DFT results

With WC, we obtain for TaPt3 intermetallic [No. 221] ((110) in-plane biaxial strain of -1%) a calculated band gap of 0.0 eV. Calculations on barium strontium titanium oxide (BaSrTi2O6) [No. 123] with PBE0 yield a calculated band gap of 3.9 eV. Measurements on Ba0.5Sr0.5TiO3 (alloy, Pm-3m) find an optical gap of 3.05 eV (film, spin-coated at 5500 rpm on Si(100), annealed 850 C, reflectance Tauc plot).